DFT results

chalcopyrite AgGaS2 (space group I-42d) by SevenNet-l3i5 (machine-learned potential) => E$_{f}$ -0.52 eV atom⁻¹ [observed: formation enthalpy = -302.8 kJ/mol (298 K, EMF)]
trigonal Cd$_{3}$Mg$_{3}$SSe$_{5}$ (space group #157) by LAK => enthalpy of mixing ΔH$_{mix}$ from the P3m1 end members MgCdS$_{2}$ and MgCdSe$_{2}$ 1.602 meV/atom
iron tetraboride, film, in (010) orientation,, thickness of about 8 Å, with substitution of the outermost B by Ga by PBE => net spin moment 0.09 μB/atom
monoclinic Ni$_{5}$Pd$_{2}$ (space group #12), (100) surface, thickness t = 12.0 Å by PET-OMat-S (machine-learned potential) => γ$_{surf}$ 2.17 J m⁻²